Simulation summary

formula & symmetry & case & functional & remark & surface energy [J/m²] \\
\hline
ReFeB4 & Pmma & (102) surface & DFT-PBEsol & - & 3.38 \\
ZrAc$_{2}$CaTe$_{6}$ & P2$_{1}$/c & (010)-oriented surface & r²SCAN+rVV10 & - & 0.61 \\
SnIr$_{2}$As$_{4}$Te & Pnnm & (001)-oriented surface & DFT-r2SCAN & - & 0.79 \\
SnSi$_{9}$ & P2/c & (10$\bar{2}$)-oriented surface & DFT-r2SCAN & - & 1.35 \\
MnCu$_{2}$N$_{2}$ & R$\bar{3}$m & (10$\bar{1}$4)-oriented surface & DFT-r2SCAN & - & 0.85 \\
Al$_{7}$OsRu$_{5}$ & I4mm & (001)-oriented surface & DFT-r2SCAN & - & 1.49 \\
EuAl3 & P63/mmc & (10-12) surface & DFT-r2SCAN & - & 0.97 \\
Sn$_{2}$Zn$_{2}$AsP$_{3}$ & C2 & (100)-oriented surface & DFT-r2SCAN & may be polar & 1.00 \\
Sn$_{4}$Cu$_{4}$Ti$_{3}$ & I$\bar{4}$2m & (100)-oriented surface & DFT-r2SCAN & - & 1.42 \\
InAlP2 & Pmc21 & (100) surface & r²SCAN+rVV10 & - & 0.90 \\
Be$_{3}$ReWSi & P6$_{3}$mc & (21$\bar{3}$0)-oriented surface & DFT-r2SCAN & - & 2.28 \\
Nb9O & P-3m1 & (03-31) surface & DFT-r2SCAN & - & 2.18 \\
MoPb$_{12}$NaS$_{14}$ & R$\bar{3}$ & (10$\bar{1}$1)-oriented surface & r²SCAN+rVV10 & - & 0.47 \\
sodium nitrate (NaNO$_{3}$) & P2$_{1}$/m & (110)-oriented surface & r²SCAN+rVV10 & - & 0.21 \\
MoSn15Ge16Si31N & P1 & (001) surface & DFT-r2SCAN & - & 0.94 \\
Al$_{4}$Cu$_{3}$YO$_{12}$ & Im$\bar{3}$ & (211)-oriented surface & DFT-r2SCAN & may be polar & 1.97 \\